First-principles data

r²SCAN+rVV10 predicts that the reaction SiHCl3(g) → SiHCl2* + Cl* (dissociative adsorption; SiHCl2 goes to the Ge atom and Cl to the Si atom) at the two atoms of one dimer (bare Ge and bare Si) on hydrogen-passivated (2×1) reconstruction of the germanium (001) surface, outside the reaction site (surface cell area 2.56 nm²) has a Si-Ge bond length of the newly formed bond in the product of 2.38 Å and a Cl-Si bond length of the newly formed bond in the product of 2.08 Å. r²SCAN+rVV10 predicts that the reaction SiH3Cl → SiH3* + Cl* on bare Ge(100) in the p(2×2) buckled-dimer reconstruction (1.28 nm² surface unit cell) has a length of the new Si-Ge bond in the product of 2.38 Å and a length of the new Cl-Ge bond in the product of 2.21 Å.